DFT results

Calculations on neutral antisite tungsten on the molybdenum sublattice in ordered W0.5Mo0.5Se2 (space group P-6m2) (relative to the pure elements, supercell of 24 atoms) with optB86b-vdW (remark: doubtful: it includes the strain energy of another functional's geometry) yield an E_f of 0.4 eV.
With DFT (PBE), we obtain for Al6Co2IrNi3 (space group I4/mmm) a cell length a of 4.064 angstrom and a c lattice constant of 17.86 angstrom.
Calculations on a neutral indium-site vacancy in ordered In0.25Al0.75As (space group Amm2) (32-atom simulation cell) with PBE+D3(BJ) (remark: doubtful) yield a M_tot per cell of 0.173 μB and a maximum spin magnetic moment on a single atom of 0.027 μB.
Calculations on the (101) surface of Zr2Ir (space group I4/mcm) (4.3 Å film) with optB88-vdW yield a work function φ of 3.2 eV.
With DFT (LDA), we obtain for phosphorus substituting for arsenic (site 4 of 4) in ordered In0.75Ga0.25As (space group R3m) (1 out of 16) (remark: doubtful: it includes the strain energy of another functional's geometry) a ΔE_sub of -0.1 eV.
With vdW-DF-cx, we obtain for a neutral indium-site vacancy (site 2 of 2) in AlGaIn2O6 (space group R3) (40-atom simulation cell) a M_tot per cell of 3 μB and a maximum spin magnetic moment on a single atom of 0.383 μB.
With hybrid DFT (HSE06), we obtain for a sheet of SnSSe (space group C2/m) (2 layers) an ionisation energy of 6.6 eV.
Calculations on silicon substituting for aluminum in AlGaInO6Sc (space group R3) (1 out of 4) with DFT (LDA) yield a cell length a of 5.131 angstrom, a c lattice constant of 13.52 angstrom, an average distance from the dopant site to its 6 nearest neighbors of 1.821 angstrom and a relative change in volume per atom of 0.103 %.
Calculations on AuNiSn8 (space group C222) with SevenNet-0 (machine-learned potential) yield a lowest zone-center optical phonon frequency (negative if imaginary) of 27.13 cm-1.
With DFT (LDA), we obtain for a neutral arsenic-site vacancy (site 1 of 4) in ordered GaP0.2As0.8 (space group Cm) (30-atom simulation cell) (remark: doubtful) a M_tot per cell of 0.000 μB and a maximum spin magnetic moment on a single atom of 0.000 μB.
Calculations on CuRh (space group P4/mmm) with DFT (PBEsol) yield a volume per atom of 13 A^3/atom.
Calculations on a neutral tellurium-site vacancy (site 1 of 3) in a sheet of ordered Sb2Se0.5Te2.5 (relative to the pure elements, supercell of 20 atoms) with DFT (PBEsol) yield an E_f of 1.4 eV.